triclinic CuMoO4 (P-1) by r2SCAN shifted to the HSE06 gap -> photon energy hν at the 1 per micron onset of direct absorption 3.55 eV, calculated absorption onset relative to the band gap 0.12 eV, photon energy hν at the 10 per micron onset of direct absorption 3.61 eV, coefficient of direct absorption for 589 nm light 0.00 per μm, theoretical maximum power conversion efficiency of a 0.5 μm thick solar cell from direct absorption 1.0 %
triclinic Ag3Au2Br8 (P-1) by r2SCAN+rVV10 -> 4d-projected local density of states at the Fermi level per eV per silver atom 0.040, 5d-projected local density of states at the Fermi level per eV per gold atom 0.53, 4p-projected local density of states at the Fermi level per eV per bromine atom 0.28
La4Zn2O (I4/mmm) by DFT-r2SCAN -> interband contribution to ε_2 at 0.5 eV 15, interband contribution to ε_2 at 0.75 eV 33, interband contribution to ε_2 at 1 eV 39, interband contribution to ε_2 at 1.25 eV 34, interband contribution to ε_2 at 1.5 eV 27, interband contribution to ε_2 at 2 eV 21
orthorhombic BaPt2Zn5 (Immm) by DFT-r2SCAN -> nearest-neighbour Pt–Zn distance 2.43 Å, nearest-neighbour Ba–Zn distance 3.51 Å